Computed values

Crystal, Space group, System, Theory, Remark, Result
CoAuBi3, P21/m, +2% equibiaxial strain in (001), rev-vdW-DF2, -, electronic density of states near the Fermi level (within about 0.2 eV) 0.623 states/eV per atom
RbHgAlF6, P312, at the lattice parameters of RbHgGaF6, HSE06 hybrid DFT, -, theoretical smallest valence-to-conduction band gap at the same k-point 5.192 eV
Mg2Sn2P3As, C2, +1.5% equibiaxial strain in (001), PET-MAD-S 1.6 (machine-learned potential), -, lowest optical-branch frequency at the BZ center (negative for an imaginary mode) 83.52 cm-1
PdPtGe, F-43m, -, vdW-DF-cx, -, electronic density of states near the Fermi level (within about 0.2 eV) 0.502 states/eV per atom; Fermi velocity averaged over the Fermi surface 6.017 10⁵ m/s
RbLi2BiBr3Cl3, P1, +0.5% equibiaxial strain in (100), r2SCAN meta-GGA, -, lattice parameter along the a axis 6.799 angstrom; unit cell dimension b 6.843 angstrom; unit-cell edge length c 8.977 angstrom; density 3.340 g/cm3; mean nearest-neighbour (NN) spacing 2.690 angstrom; minimum distance from Rb to its nearest neighbors 3.276 angstrom
ZnLaPt, P4/nmm, -, MS-PBEl, doubtful: it includes the strain energy of another functional's geometry, ΔEf -0.8 eV/atom
MnP-type PtGe, -, -1.5% equibiaxial strain in (001), r2SCAN meta-GGA, -, longest Pt bond length in the first coordination shell 3.021 angstrom; out-of-plane strain normal to (001) 1.683 %
ordered CdS0.25Se0.75, Pmn21, under an applied pressure of 1.5 GPa, OFR2, -, theoretical band-gap energy 0.9 eV
NbRuSi, P-6m2, +3% equibiaxial strain in (10-10), HSE06 hybrid DFT, without LO-TO splitting, highest phonon wavenumber at q = 0 (without LO–TO splitting) 379 cm-1
Hf2CrN, P63/mmc, -, DFT-LDA, not the ground state, electronic density of states near the Fermi level (within about 0.2 eV) 0.735 states/eV per atom; spin polarisation in the vicinity of the Fermi level -30.17 %; maximum atom-resolved spin moment 1.457 μB
Si2Ge3C, Imm2, at 10 GPa, HSE06 hybrid DFT, without LO-TO splitting, highest phonon wavenumber at q = 0 (without LO–TO splitting) 728 cm-1
wurtzite CdS, P63mc, -0.75% strain applied along the [1-100] axis, Stillinger-Weber (force field), -, "energy difference ΔE with respect to the unstrained lattice 0.463 meV per atom; σ (uniaxial, tension positive) -0.822 GPa"
SrRuCuSi2, I-4m2, -, DFT (PBEsol), -, c-axis resistivity–mean free path product 19.44 10⁻¹⁶ Ω m²
Mg4HfSiO8, F-43m, -, DFT (PBEsol), without LO-TO splitting, highest phonon wavenumber at q = 0 (without LO–TO splitting) 831 cm-1
Tl3TeBr, C2/m, at the lattice parameters of Tl3TeCl, rVV10, -, lowest optical-branch frequency at the BZ center (negative for an imaginary mode) 15.15 cm-1
ordered CdSe0.5Te0.5, P-4m2, -, HSE06 hybrid DFT, -, volume 32 Å3/atom
LiScNiPb, F-43m, -, DFT (PBEsol), doubtful, ⟨ε∞⟩ 24.07; polarization-averaged long-wavelength refractive index 4.906
InAl3As2Sb2, R3m, under an applied pressure of 6 GPa, DFT-LDA, without LO-TO splitting, highest phonon wavenumber at q = 0 (without LO–TO splitting) 404 cm-1
Na2ZnPbSeS3, Cm, -, MS-B86bl, -, theoretical smallest valence-to-conduction band gap at the same k-point 0.737 eV
SrLuAgSe3, Cmcm, -, MACE-MPA-0 (machine-learned potential), -, volume 25 Å3/atom
ordered Na2Se0.25S0.75, Pm-3m, -, PBEsol+D3(BJ), doubtful: it includes the strain energy of another functional's geometry, ΔEf -1.1 eV/atom
Mg2LaZn2, I4/mmm, -1% biaxial strain in the (110) plane, r2SCAN meta-GGA, -, out-of-plane strain normal to (110) 0.782 %
Na5InO4, C2/m, -, DFT (PBEsol), -, bulk elastic modulus 52 GPa
ordered Al1.75In0.25O3, Pm, -, HSE06 hybrid DFT, -, theoretical band-gap energy 4.5 eV